* AlCuS2 [No. 26]: HSE06 hybrid DFT theoretical band gap 2.94 eV; vs experiment: AlCuS2 (chalcopyrite, I-42d): band gap = 3.49 eV (300 K, direct, electroreflectance)
* GaHfN [No. 166]: r2SCAN meta-GGA theoretical band gap 0.00 eV
* Na15Sn4ReO18F2 [P2], start: HSE06: GW (G0W0 from HSE06) theoretical band gap 3.34 eV
* Co3Cu2S8Sn [No. 166]: r2SCAN+rVV10 theoretical band gap 0.00 eV
* B3Na3O8Si [No. 81]: HSE06 hybrid DFT theoretical band gap 7.60 eV
* Cd2O7SrTe2 [No. 5]: HSE06 hybrid DFT theoretical band gap 3.94 eV
* AsLiMn [No. 129]: HSE06 hybrid DFT theoretical band gap 1.41 eV
* S6Te2 [No. 14]: HSE06 hybrid DFT theoretical band gap 2.21 eV